crystal; space group; system; functional; remark; formation energy E_f [eV]
TiCu2Al; P63/mmc; neutral Ti-on-Al antisite, 32-atom cell, from the pure elements; PET-OMAD-S (machine-learned potential); -; 1.6
La2Zn2In; P4/mbm; neutral La interstitial, 30-atom cell, from the pure elements; DFT-PBEsol; -; 1.8
Ca3Au9Sn2; C2/m; neutral He interstitial defect (He_i), pure-element reservoirs, 28-atom supercell; DFT-PBEsol; -; 1.1
RhPt2Cu5; I4/mmm; neutral Rh-on-Cu antisite (next to 6 Cu, 4 Pt and 2 Rh), 32-atom cell, from the pure elements; DFT-HSE06; doubtful: it includes the strain energy of another functional's geometry; 0.1